compound; symmetry; case; method; remark; result
4H-SiC; P63mc; F on C's site next to a vacancy of C, on the hexagonal site of C and the quasi-cubic site of C, net spin 0 μB at charge +1 and 1 μB at charge 0, in a metastable form at charge 0; HSE06; "it has rearranged away from the named sites; from an extrapolated curve; such barriers missed their lab check, and real ones can be far lower"; classical electron trapping barrier from configuration-coordinate potential energy curves, defect charge +1 before capture 0.06 eV
amorphous In-Zn-O with In:Zn = 1:3; -; "O atom (bonded to 1 In and 3 Zn; 1.96 Å from the defect) at two interstitial H from a split H2 (charge 0; as one H on metal and a hydroxyl; the metals nearest to either H are Zn at 1.6 Å, Zn at 1.7 Å, Zn at 2.5 Å, Zn at 2.5 Å and In at 2.7 Å)"; r2SCAN; "such values missed their lab check; a learned potential made the glass; includes a lasting rearrangement of the glass"; "¹⁷O C_Q 4.67 MHz; electric-field-gradient (EFG) asymmetry η 0.61"
ZnO (P63mc) with As on 6.25% of the Zn sites (2.6×10²¹ cm⁻³); -; periodic array of neutral dopants, at the undoped r2SCAN lattice, site symmetry m, no spin-orbit coupling; r2SCAN; the same calculation in HSE06 missed its lab check; "calculated bandgap shift of the undoped host with the same number of added electrons and a uniform compensating background -0.057 eV; absorption-edge upshift ΔE (undoped host + jellium, same electron concentration n) 1.958 eV; electron effective mass from the plasma frequency (undoped host in jellium, same n) 0.583 m0; unscreened ωp of the jellium-compensated pristine host at equal electron concentration 2.50 eV"
HfZrO4; Pc; tantalum–oxygen complex (Ta(Hf)–O(i)), polar orthorhombic phase, Hf and Zr in alternate (001) planes, charge -1, atom: O with 1 Ta at 2.04 Å, 2 Zr at 2.10 to 2.12 Å and 5 O at 2.29 to 2.52 Å, part of the defect; HSE06 ΔSCF on r2SCAN geometries; such values missed their lab check; O 1s BE shift referenced to the mean over O sites in the pristine host -0.71 eV
C2H5 adsorbed on Ru(0001) precovered with trimethylenemethane at 2.9 per nm²; -; 1.02 nm² cell, tmm: trimethylenemethane; rev-vdW-DF2; -; "net QTAIM charge on the adsorbate -0.29 e; adsorbate-induced work function change -0.10 eV; highest harmonic vibrational frequency of the adsorbate 3004 1/cm"
an intermediate of the gas-phase reaction Mo(N(CH3)2)4 + cyclo[OSiH2OSiH2] → Mo(OSiH2OSiH2N(CH3)2)(N(CH3)2)3; -; "singlet, with both the old and the new bonds; second reactant: a molecular model of a siloxane ring of two Si; surface modeled: silica"; r2SCAN-D4//ωB97X-D3(BJ) (ωB97X-V for some structures); not checked against measurements; ΔH(298 K) relative to separated reactants -77.7 kJ mol⁻¹
amorphous Ga-Zn-O with Ga:Zn = 1:5; -; "Zn atom (with a share of the trapped electrons; neighbours O at 1.95, 1.97 and 2.06 Å; nearest metal Zn at 2.52 Å; 4.14 Å from the defect) at interstitial H (charge -1; as a hydroxyl; nearest metals Zn at 2.3 Å, Zn at 2.4 Å, Zn at 2.6 Å, Ga at 2.6 Å and Zn at 2.6 Å)"; r2SCAN; "such values missed their lab check; a learned potential made the glass; metals trap two of the electrons, and in HSE06 such forms are almost never as stable as charge +1; includes a lasting rearrangement of the glass"; "⁶⁷Zn NMR quadrupolar coupling parameter C_Q 15.1 MHz; electric-field-gradient (EFG) asymmetry η 0.74"
atomic N adsorbed on Si-terminated NbSi2(10-12) precovered with 3.9 Si per nm²; -; 1.53 nm² cell; r2SCAN+rVV10//rev-vdW-DF2; "the same calculation in rev-vdW-DF2 missed its lab check on clean surfaces; the surface itself rearranges; the search may have missed a lower arrangement of the layer"; "ΔEf [NH3(g)/H2(g) reference] 0.00 eV; weakening of adsorption relative to the clean surface (positive if weaker) 0.28 eV"